Formula, Space group, Case, Functional, Remark, Highest-frequency Γ mode without LO–TO splitting [cm^-1]
Cu4 Sn1, #166, -, PET-OMat-S (machine-learned potential), without LO-TO splitting, 229
Ag1 Cu3 Ga3, #107, -, MACE-MPA-0 (machine-learned potential), without LO-TO splitting, 199
Ti3Mo, Cmcm, -, PET-MAD-S 1.6 (machine-learned potential), doubtful: it relaxed to a cell whose proportions differ from the given one's by over 8%; without LO-TO splitting, 290
Al1 Au5 Zn4, #123, -, PBEsol, without LO-TO splitting, 245
Cu1 Ni6 Pt1, #123, -, MACE-MPA-0 (machine-learned potential), without LO-TO splitting, 247
La4Zn2Mg, R-3m, -, HSE06, without LO-TO splitting, 204
Y4SnWS2, P2/m, -, PET-OMAD-S (machine-learned potential), without LO-TO splitting, 315
Al3 Ga1 N2 P2, #156, -, MACE-MPA-0 (machine-learned potential), without LO-TO splitting, 651
C25H20BrNO3, #1, -, rVV10, without LO-TO splitting, 3172
Co1 In1 Ta1 Ti1, #99, -, PET-OMat-S (machine-learned potential), without LO-TO splitting, 231
C2 N2 Nb3 Ta1, #156, -, MACE-MPA-0 (machine-learned potential), without LO-TO splitting, 536
Ag1 La2 Sm1, #139, -, MACE-MPA-0 (machine-learned potential), not the ground state; without LO-TO splitting, 92
Pd2CuGa, P4/mmm, -, HSE06, without LO-TO splitting, 221
H4 Mn1 N1 P3 S6, #146, -, PBEsol, without LO-TO splitting, 3268
Cd5 Hg2 S1 Te6, #8, -, PET-OMat-S+D3(BJ) (machine-learned potential), without LO-TO splitting, 252
Fe5Ni7, Cmmm, -, MACE-MPA-0 (machine-learned potential), without LO-TO splitting, 244
In4Al3As4Bi3, R3m, -, PET-OMAD-S (machine-learned potential), without LO-TO splitting, 334
C9H8INO2S, #2, at 3 GPa, rVV10, without LO-TO splitting, 3093
Cd3 Mg5 Se4 Te4, #160, -, PET-OMat-S (machine-learned potential), without LO-TO splitting, 298
UNiSn2, P4/nmm, -, PBEsol, not the ground state; without LO-TO splitting, 186
Sr2Al2O5, P4/mmm, -, PBEsol, without LO-TO splitting, 861
Au4 Cd3 Nb1, #123, -, HISS, without LO-TO splitting, 188
Al1 Ga1 Mn2 N1, #123, -, MACE-MPA-0 (machine-learned potential), without LO-TO splitting, 728
C1 Sc3 Zn1, #63, -, PBEsol, without LO-TO splitting, 486